Calculated properties

When interstitial C in C [Fd-3m] (charge +1, spin 1/2, about D2 symmetry, nucleus: C with 4 C at 1.41 to 1.58 Å, 1.41 Å from the atom with the most spin, mean of 4 alike) is calculated with HSE06, the isotropic ¹³C hyperfine coupling a is 18.4 MHz, the axial ¹³C hyperfine coupling b (A∥ = a + 2b) is 3.60 MHz, the net spin on the atom (in its Voronoi cell) is 0.017 electrons, the net s spin on the atom (in its PAW sphere) is 0.002 electrons and the net p spin on the atom (in its PAW sphere) is 0.002 electrons.
We ran PBEsol on HSE06 geometries on a nearest-neighbor O_{C}–N_{C} pair in 4H-SiC (4H polytype, charge 0, spin 1/2, on the hexagonal site of C and the quasi-cubic site of C, about Cs symmetry, nucleus: C with 4 Si at 1.86 to 1.89 Å, 4.46 Å from the atom with the most spin, mean of 2 alike) (remark: this charge is never the stable one) and found that its isotropic ¹³C hyperfine coupling a is 18.2 MHz, its axial ¹³C hyperfine coupling b (A∥ = a + 2b) is 0.63 MHz and its net spin on the atom (in its Voronoi cell) is 0.010 electrons.